{"compound": "Al₂CuMo", "space_group": "Pmmm", "method": "WC", "density of states N(E) averaged over approximately EF ± 0.2 eV [states/eV per atom]": 0.545, "mean Fermi velocity ⟨vF⟩ [10⁵ m/s]": 5.108}